Simulation summary

Task: estimate the r2SCAN result for Cu₅AgSi in No. 123 (in the unit cell of Pd₅AgSi).
Answer: mean distance to the nearest neighbour 2.545 Å and mean distance from the Cu site to its first shell of neighbours 2.664 Å